Computed values

Ba4Au2BiP (barium gold bismuth phosphide) (space group Pmmm) by PBEsol (remark: without LO-TO splitting) => highest phonon wavenumber at q = 0 (without LO–TO splitting) 150 cm^-1
SiCl4 (space group I-43m), at 0.5 GPa by DD-r²SCANH (remark: doubtful: the result may owe much to the strain of another method's geometry) => median energy of optical transitions 15.03 eV
Re3Se2Te4 (space group P-6m2), on the lattice of W3Se2Te4 by r²SCAN+rVV10 => electronic DOS in a window of about ±0.2 eV centered on the Fermi energy 0.957 states/eV per atom
Mg-Zr-Sc compound Mg6Zr3Sc5 (space group Amm2), Amm2 configuration, 50% heteroatomic pairs by PBEsol => theoretical band gap 0.00 eV
Cs2SiS3 (space group C2/m), +2% uniaxial strain along [100] by HSE06 (remark: doubtful) => orientationally averaged effective hole mass (harmonic average) 2.394 m0
Pt-Au compound Pt3Au5 (space group Cmmm) by LDA (remark: doubtful) => electronic DOS in a window of about ±0.2 eV centered on the Fermi energy 0.509 states/eV per atom
VNiSi (space group Pnma) by AM05 => average volume per atom 11.8 A^3/atom
ScHf2VC4 (space group P2/m), -1.5% biaxial strain in the (010) plane by r2SCAN => largest C–ligand distance in the first coordination shell 2.312 angstrom, εzz (z normal to the (010) plane) 0.784 %